Calculated properties

* Cu10In5B5Se18Br2 (P1, no. 1), middle pair: hybrid DFT (HSE06) calculated widest gap near the Fermi level 1.351 eV, calculated gap between filled and empty levels 1.351 eV
* MgB2S4 (I4/m, no. 87), neutral missing B atom (VB), 56-atom cell: hybrid DFT (HSE06) calculated widest gap near the Fermi level 3.285 eV, calculated gap between filled and empty levels 0.000 eV
* wolframite-type ScTaO4 (P2/c), Al substituting for Ta, 1 in 4: hybrid DFT (HSE06) calculated widest gap near the Fermi level 3.199 eV, calculated gap between filled and empty levels 1.996 eV, net spin moment of the cell 2 μB, largest spin moment on one atom 0.804 μB
* LiMnPO5 (P-1, no. 2): GW (G₀W₀@r2SCAN) calculated widest gap near the Fermi level 2.698 eV, calculated gap between filled and empty levels 2.698 eV
* Ga6PAs5 (R3, no. 146): GW (G₀W₀@r2SCAN) calculated widest gap near the Fermi level 1.675 eV, calculated gap between filled and empty levels 1.675 eV
* Li2H4O2BrI (Pmm2, no. 25), S replacing O (SO) (site 1 of 2), 1 in 8: DFT-PBEsol calculated widest gap near the Fermi level 3.723 eV, calculated gap between filled and empty levels 3.723 eV
* MgGa2SnN4 (Pm), neutral Mg vacancy, 32-atom cell: DFT (r2SCAN) calculated widest gap near the Fermi level 0.355 eV, calculated gap between filled and empty levels 0.355 eV
* Cu7IrAl8O16 (C2/m, no. 12), middle pair: hybrid DFT (HSE06) calculated widest gap near the Fermi level 0.948 eV, calculated gap between filled and empty levels 0.570 eV, net spin moment of the cell 4 μB, largest spin moment on one atom 0.904 μB
* CaTlI3, isolated sheet: HSE12 calculated widest gap near the Fermi level 4.421 eV, calculated gap between filled and empty levels 4.421 eV
* BeAs2 (P21/c, no. 14), neutral missing As atom (VAs) (site 3 of 4), 48-atom cell: GW (G₀W₀@r2SCAN) calculated widest gap near the Fermi level 0.484 eV, calculated gap between filled and empty levels 0.484 eV
* Mg3Y2Si3N8 (Pm): DFT (r2SCAN) calculated widest gap near the Fermi level 1.572 eV, calculated gap between filled and empty levels 1.572 eV
* In2Si2O7 (Fd-3m): WC calculated widest gap near the Fermi level 1.877 eV, calculated gap between filled and empty levels 1.877 eV